[PBEsol+DMFT] BaV2PdO8 (P-3), +2% biaxial strain in the (11-20) plane: largest persistent d-electron local moment in the paramagnet = 0.022 μ_B, largest instantaneous d-electron local moment = 1.108 μ_B
[LDA] ZnMoN2 (P63/mmc) (remark: doubtful: the gap is so narrow that the bands may be inverted): directional harmonic mean hole mass ⟨1/mh*⟩⁻¹ = 0.818 m_0
[PBEsol] orthorhombic ordered MgSn0.5Ge0.5N2 (#31), -1% uniaxial deformation along [100]: low-frequency dielectric constant = 10
[MACE-MPA-0 (machine-learned potential)] monoclinic PdRb2SeS (#12): volume per atom = 29 Å^3/atom
[PET-OMAD-S (machine-learned potential)] orthorhombic Al3CuRu2 (#65): volume per atom = 13 Å^3/atom
[LAK] tetragonal Al4AuPt (#123): volume per atom = 18 Å^3/atom
[vdW-DF3-opt2] cubic IrAgCs2Cl6 (#225): computed Eg (direct) = 0.488 eV
[r2SCAN] orthorhombic GaO (#44), -0.5% uniaxial deformation along [010]: lattice constant a = 3.083 Å, unit-cell parameter b = 8.110 Å, unit cell dimension c = 4.878 Å, theoretical density = 4.669 g/cc, average distance from each atom to its closest neighbor = 1.891 Å, smallest first-neighbour distance of oxygen = 1.891 Å
[PET-MAD-S 1.6 (machine-learned potential)] NaIrS2 (P-3m1): elastic constant C44 = 37.42 GPa, Poisson's ratio νH in the Hill approximation = 0.255, isotropic aggregate VP = 4.575 km s⁻¹, shear sound speed (polycrystalline) = 2.625 km s⁻¹, ΘD (elastic) = 331.7 K
[HSE06] rhombohedral HgMn4STe4 (#160) (remark: not the ground state): computed bandgap energy = 0.9 eV
[PBEsol] K2ScH5 (P4/mmm), on the lattice of K2AlH5: lowest q = 0 optical phonon frequency ν_opt (minus sign if imaginary) = -464.4 1/cm, ⟨ε∞⟩ = 3.428, zero-frequency electronic refractive index (directional average) = 1.852, ne − no = 0.209
[PBEsol] rhombohedral Zn5Cd2BeSe8 (#160): volume per atom = 23 Å^3/atom
[r2SCAN] zinc-blende BeS (#216), +3% (001) biaxial strain: volume per atom = 15 Å^3/atom
[rev-vdW-DF2] monoclinic ZrSnS2Te2 (#8): N(E) within ~0.2 eV of EF = 0.318 states/eV per atom
[PBEsol] rhombohedral SnY2MgO6 (#148): K0 = 111 GPa
[PBEsol] rhombohedral TaSiC2 (#160): volume per atom = 12 Å^3/atom
[HSE06] Mn2NiAl3 (P4/mmm) (remark: doubtful): K0 = 94 GPa
[HSE06] V3Ni2 (I4/mmm), +2% uniaxial strain along [001]: N(E) within ~0.2 eV of EF = 0.652 states/eV per atom
[PET-OMat-S (machine-learned potential)] monoclinic ordered Mg0.5Cd0.5B2C2 (#10): ΔHf = 0.0 eV atom⁻¹
[r2SCAN-L] LiGeP (P3m1): volume per atom = 19 Å^3/atom
[r2SCAN+D4] orthorhombic MgSiN2 (#33), +2.25% (100) biaxial strain: E_strain = 12.13 meV/atom, direction-averaged in-plane stress σip (positive for tension) = 8.050 GPa
[PET-OMat-S (machine-learned potential)] cubic Ag2KSb (#225) (remark: without LO-TO splitting): maximum zone-center phonon frequency (no LO-TO splitting) = 169 1/cm
[SevenNet-0 (machine-learned potential)] MgScMoO4 (Imma) (remark: doubtful: it relaxed to a cell whose proportions differ from the given one's by over 8%): Hill-averaged shear modulus GH = 37.78 GPa, E_VRH = 102.8 GPa, Poisson's ratio νH in the Hill approximation = 0.361, isotropic aggregate VP = 6.305 km s⁻¹, shear sound speed (polycrystalline) = 2.938 km s⁻¹, ΘD (elastic) = 425.3 K
[PET-MAD-S 1.6 (machine-learned potential)] tetragonal WTaGeSi3 (#99), (100) plane strained biaxially by +1.6%, remaining dimensions unchanged (remark: without LO-TO splitting): maximum zone-center phonon frequency (no LO-TO splitting) = 343 1/cm
[LDA] In2Ga2AlAs5 (R3m): ΔHf = -0.3 eV atom⁻¹
[r2SCAN] Sc6CoNi3Zn2 (I4mm): volume per atom = 16 Å^3/atom
[rev-vdW-DF2] trigonal Zr2HfS2Se4 (#156), pressurized to 1.5 GPa: computed Eg (direct) = 0.881 eV
[LDA] tetragonal K2Fr2OBrCl (#107) (remark: doubtful): directional harmonic mean hole mass ⟨1/mh*⟩⁻¹ = 1.511 m_0
[LDA] orthorhombic GaMg2Si (#38): volume per atom = 18 Å^3/atom
[HSE06] MnHfN2 (P3m1) (remark: doubtful: a missing or small moment may come from starting with too little spin, or none): ΔHf = -0.5 eV atom⁻¹
[HSEsol] monoclinic ordered GaTe0.25Se0.25S0.5 (#8), -1% (100) biaxial strain: computed Eg (direct) = 1.903 eV
[HSE06] trigonal Zr2NbSiC4 (#156): volume per atom = 14 Å^3/atom